We ran r²SCAN on LuNi2 Laves phase (Fd-3m, no. 227) and found that its nearest neighbours (Ni–Ni) is 2.48 Å and its nearest neighbours (Lu–Ni) is 2.90 Å.

We ran r²SCAN on Ta2NbRh9 (P4/mmm) and found that its nearest neighbours (Nb–Rh) is 2.73 Å, its nearest neighbours (Rh–Rh) is 2.73 Å and its nearest neighbours (Ta–Rh) is 2.73 Å.

We ran r²SCAN on Ag1 F4 Rb2 (I4/mmm, no. 139) and found that its nearest neighbours (Ag–F) is 2.15 Å and its nearest neighbours (Rb–F) is 2.74 Å.

When Au1 In1 (Pnma, no. 62) is calculated with r²SCAN, the nearest neighbours (Au–In) is 2.81 Å.